DFT results

[r²SCAN+rVV10] Si(100)-(2×1), with one H on each dimer atom, reaction Si-H* + Ru(EtCp)(dmpd) → Si-Ru(EtCp)* + Hdmpd (Ru(EtCp)(dmpd) = (2,4-dimethylpentadienyl)(ethylcyclopentadienyl)ruthenium), 1.18 nm² cell: r(Ru–Si) for the bond formed, product structure = 2.22 Å